First-principles data

Co₄W (I4/m) by DFT-PBEsol -> bulk modulus B 265 GPa
TaCs₂Br₆ (Fm3̄m) by DFT-PBEsol -> bulk modulus B 12 GPa